Computed values

formula; symmetry; system; method; remark; result
C1 Hf1 N1 Zr1; #160; Bi incorporated on the Zr sublattice, 14.3% Bi substitution; GGA-PBE; -; "cell parameter a 3.297 Å; c-axis lattice parameter 16.19 Å; ⟨d_NN⟩ (dopant site, 6-fold coordination) 2.466 Å; change in average atomic volume 2.547 %"
Hg2 Pt1; #123; Ni incorporated on the Pt sublattice, 1 in every 8 substituted; r²SCAN; -; ΔE_sub 0.5 eV
Al2PSb; P-4m2; neutral P vacancy, 32-atom cell, from the pure elements; revPBE+D3(BJ); doubtful: it includes the strain energy of another functional's geometry; ΔE_f 4.2 eV
ordered Sn₀.₅Ge₀.₅S₀.₅Se₁.₅; #6; neutral Se vacancy (site 2 of 6), 24-atom host supercell, chemical potentials taken from the elemental phases; PBEsol+D3; doubtful: it includes the strain energy of another functional's geometry; ΔE_f 1.4 eV